Simulation summary

When a free-standing (011) slab of polar orthorhombic (Pca21) Hf0.5Zr0.5O2 with 8 cation layers (polarization along the c axis, alternating Hf/Zr layers, per 37 Å² surface cell: 3 adsorbed H2O per side, 1 H⁺ moved from the positive to the negative side) is calculated with LDA on r2SCAN+rVV10 geometries (remark: not checked against measurements), the surface energy (mean of both faces, relative to the crystal and free H2O at 0 K) is -0.45 J/m2, the energy relative to the bulk monoclinic (P21/c) phase and free H2O at 0 K is -88.8 meV per cation and the energy of the crystal that it was cut from relative to the bulk monoclinic (P21/c) phase is 43.3 meV per cation.
When a slab model of the antipolar orthorhombic Pbca ZrO2 (011) surface (free-standing, 8 cation layers) (reference cell for hkl: 10.1 × 5.3 × 5.1 Å, adsorbate loading per face: 6 H2O per 74 Å²) is calculated with LDA on r2SCAN+rVV10 geometries (remark: the same calculation in r2SCAN+rVV10 missed its lab check), the surface energy (mean of both faces, relative to the crystal and free H2O at 0 K) is -0.49 J/m2 and the energy change from the bare film (per H2O taken up, negative if favorable) is -1.824 eV.